LAK gives a (110) film of InAs (about 9 Å thick) an E_vac − E_CBM of 3.9 eV.

PBEsol+D3 predicts that a two-dimensional (2D) nanosheet of GaS (P6_3mc) (1L) has an E_vac − E_CBM of 3.7 eV.

DFT (PBEsol) gives a two-dimensional (2D) nanosheet of GeSb2Te4 an E_vac − E_CBM of 4.0 eV.

DFT (PBE) gives HfNF (100) (Pmn2_1) (5.0 Å thick) an E_vac − E_CBM of 3.7 eV.

DFT-LDA gives SnGe (100) (Pmma) (film thickness: 4.3 Å, termination: H) an E_vac − E_CBM of 3.6 eV.

HSE06@PBE predicts that a sheet of WMoSe4 (Pmma) (2 layers) has an E_vac − E_CBM of 3.5 eV.

HSE06@PBE predicts that a (110) surface slab of HgS (around 10 Å in thickness) has an E_vac − E_CBM of 4.8 eV.

HSE06@PBE gives the (11-20) surface of CuPt-ordered Ga2PAs (R3m) (4.0 Å film) an E_vac − E_CBM of 4.1 eV.

DFT (PBEsol) gives Mg5ZnO6 (010) (Cmmm) (12.7 Å thick) an E_vac − E_CBM of 2.0 eV.

HSEsol predicts that a (11-20) film of Na2HCl (about 7 Å thick ({110} on the underlying cubic axes)) has an E_vac − E_CBM of 1.3 eV.

DFT (PBE) gives InGaP2 (11-20) (P3m1) (8.1 Å thick) an E_vac − E_CBM of 3.8 eV.

DFT-LDA predicts that a sheet of GeCrTe3 (R-3) (2 layers) has an E_vac − E_CBM of 4.9 eV.